{"formula": "AlSn5Ge8Te14", "sg": "Cm", "case": "middle pair", "xc": "BEEF-vdW", "calculated ε(lowest unoccupied) − ε(highest occupied) [eV]": 0.000}
{"formula": "ordered Cd0.2Hg0.8Se0.6Te0.4", "sg": "C2", "case": "selenium-site chlorine (site 1 of 3), 1 in every 9 substituted", "xc": "r²SCAN+D3(BJ)+SOC", "calculated ε(lowest unoccupied) − ε(highest occupied) [eV]": 0.000}
{"formula": "SrSnS2", "sg": "Pmc21", "case": "O substituting for S (next to 4 Sn and 2 Sr), 1 in 16", "xc": "rMS-RPBEl", "calculated ε(lowest unoccupied) − ε(highest occupied) [eV]": 0.068}
{"formula": "Sr2OsO6", "sg": "P-3", "case": "strontium-site sodium, 1 in every 6 substituted", "xc": "PBEsol0", "calculated ε(lowest unoccupied) − ε(highest occupied) [eV]": 0.575, "cell spin magnetic moment [μB]": 1, "maximum local spin moment [μB]": 0.245}
{"formula": "ordered In0.75Ga0.25Se", "sg": "P-1", "case": "indium-site silicon (site 3 of 3), 1 in every 12 substituted", "xc": "vdW-DF-C09", "calculated ε(lowest unoccupied) − ε(highest occupied) [eV]": 0.000}
{"formula": "AlN", "case": "aluminum-site platinum, 1 in every 36 substituted", "xc": "GW (G0W0 from r²SCAN)", "calculated ε(lowest unoccupied) − ε(highest occupied) [eV]": 2.145}
{"formula": "LiH3NI", "sg": "P21", "case": "neutral hydrogen vacancy (site 2 of 3), supercell size: 48 atoms", "xc": "HSE06+D3(BJ)", "calculated ε(lowest unoccupied) − ε(highest occupied) [eV]": 2.746, "cell spin magnetic moment [μB]": 1, "maximum local spin moment [μB]": 0.311}
{"formula": "Cs2Ge3Te5", "sg": "C2/m", "case": "Ba substituting for Cs, 1 in 6", "xc": "HSE06", "calculated ε(lowest unoccupied) − ε(highest occupied) [eV]": 0.000}
{"formula": "InAl5As2Sb4", "sg": "P3m1", "case": "Sn substituting for Sb (site 3 of 4), 1 in 12", "xc": "HSE06", "calculated ε(lowest unoccupied) − ε(highest occupied) [eV]": 0.000}
{"formula": "Ga3AlN2P2", "sg": "Amm2", "case": "Ge substituting for Ga (site 1 of 2), 1 in 18", "xc": "HSE06", "calculated ε(lowest unoccupied) − ε(highest occupied) [eV]": 0.000}
{"formula": "AsTe2", "sg": "P21", "case": "neutral arsenic vacancy (site 1 of 2), supercell size: 36 atoms", "xc": "r²SCAN+D3(BJ)", "calculated ε(lowest unoccupied) − ε(highest occupied) [eV]": 0.000}
{"formula": "AgInZrTe3", "sg": "P-1", "case": "tellurium-site sulfur (3-fold site), 1 in every 18 substituted", "xc": "HSE06", "calculated ε(lowest unoccupied) − ε(highest occupied) [eV]": 0.138}